OH/H-terminated Si(100)-(2×1) (one of each per dimer, all OH on the same side of the dimer row), Hf atom (in C9H24HfN3; bonded to 3 N, and to O of the surface) of the adsorbed product of the step O-H* + Hf(NEtMe)4 → O-Hf(NEtMe)3* + HNEtMe, at a coverage of 0.85/nm²
functional: r2SCAN ΔSCF on r2SCAN+rVV10 geometries
remark: not checked against measurements; the product may have lower forms; less sure for a transition metal in a compound
initial-state part of the Hf 4f7/2 shift (relative to Hf bonded to 4 N in gaseous Hf(NEtMe)4): 0.90 eV